Computed values

Calculations on the (21-31) surface plane of MoV2N3 (P-62m, No. 189) with r2SCAN yield a surface energy of 3.0 J m-2.
With r2SCAN+rVV10, we obtain for Mg2Cu3SbO6 (R-3c, No. 167) a formation energy of -1.7 eV atom⁻¹.
Calculations on the (11-23) surface plane of Bi2Hg5 (R-3m, No. 166) with r2SCAN+rVV10 yield a surface energy of 0.5 J m-2.
With HSE06, with a shift set by hand, we obtain for TiSi39C40 (Pm, No. 6) (wavelength: 355, thickness: 2000, diameter: 80, bias: 5, gap: HSE06, bands: semilocal, shift: 0.33) (remark: with an input set by hand) a theoretical photodiode band gap of 2.68 eV.
Calculations on Sc2CuAgTe4 (R3m, No. 160) with HSE06 yield a formation energy of -1.0 eV atom⁻¹.
Calculations on BiNd2O2 (P-3m1, No. 164) with r2SCAN+rVV10 yield a formation energy of -2.8 eV atom⁻¹.
With isotropic Eliashberg theory in r2SCAN, we obtain for TaZr6N8 (Fm-3m, No. 225) a superconducting transition temperature from isotropic Eliashberg theory of 9.1 K.
Calculations on CuIr4 (R-3m, No. 166) with r2SCAN yield a D_calc of 20.08 g/cm^3, an energy relative to the most stable decomposition products of 32 meV per atom, a cohesive energy of 6.42 eV atom⁻¹ and a N(EF) of 0.84 per eV per atom.
Calculations on CdRb2GeTe4 (I-42m, No. 121) (temperature: 300) with Boltzmann equation in the hybrid HSE06 yield an average lattice thermal conductivity at 300 K from the Boltzmann transport equation (HSE06) of 0.65 W m⁻¹ K⁻¹, a κL along the lowest-κ direction at 300 K (HSE06, BTE) of 0.40 W m⁻¹ K⁻¹, a ratio of maximum to minimum directional lattice thermal conductivity at 300 K from the Boltzmann transport equation with HSE06 of 2.88, a HSE06 mean relative line width of the phonon modes at 300 K from the Peierls-Boltzmann equation of 3.73 % and a coherence fraction κC/κL at 300 K (HSE06, BTE) of 12.78 %.
With perturbation theory (r2SCAN), we obtain for antiperovskite AuK3O (temperature: 900, bands: hse06, carriers: holes, doping: 19) an ε∞ (AMSET input) of 4.3.
With r2SCAN, we obtain for TmCoH3 (Cmcm) (remark: without scattering by spins) a lattice thermal conductivity κa at 300 K from r2SCAN BTE calculations of 24.41 W m⁻¹ K⁻¹, a component of the lattice thermal conductivity tensor along b at 300 K (DFT-r2SCAN, BTE) of 15.22 W m⁻¹ K⁻¹, a κL along c at 300 K (r2SCAN-BTE) of 22.06 W m⁻¹ K⁻¹, an average LTC at 300 K excluding isotope scattering, from r2SCAN Boltzmann transport calculations of 20.57 W m⁻¹ K⁻¹ and a κL along the highest-κ direction at 300 K (r2SCAN, BTE) of 24.41 W m⁻¹ K⁻¹.
Calculations on NH4Na2Tl3Be2InAlF14 (P1) with HSE06 yield a theoretical minimum direct energy gap of 4.71 eV.
Calculations on the (11-20) surface plane of SnHgEr (P63mc, No. 186) with r2SCAN yield a surface energy of 0.6 J m-2.
With r2SCAN, we obtain for PtBaO3 (P63cm, No. 185) an elastic shear modulus of 39 GPa and an elastic modulus of 100 GPa.
Calculations on Ge7P16Se7 (Pm) with r2SCAN+rVV10 yield a formation energy of -0.1 eV atom⁻¹.
Calculations on the (110) surface plane of TiPoO4 (C2/c, No. 15) with r2SCAN yield a surface energy of 0.7 J m-2.